First-principles data

compound; system; functional; remark; result
V_O with 2 Al replacing 2 adjacent Hf near the a-HfO₂/a-SiO₂ interface; 1.2 Å into the amorphous HfO2 from interface 1; hybrid DFT (HSE06); "one site in one model; one charge is only metastable; the glass itself may hold the carrier; a nearby site is lower; a lower state of another sort isn't counted; includes a wider rearrangement of the stack; this method missed its lab check"; (0/-1) charge transition level above the VBM of amorphous HfO₂ 6.18 eV
missing O atom near the interface of amorphous HfO₂ with amorphous Al₂O₃; 1.9 Å into the amorphous HfO2 from interface 1; DFT (r2SCAN); "one site in one model; a metastable level in HSE06; the glass itself may hold the carrier; the same calculation in HSE06 missed its lab check"; "(0/-1) charge transition level above the VBM of amorphous HfO₂ 3.51 eV; (-1/-2) charge transition level above the VBM of amorphous HfO₂ 3.74 eV"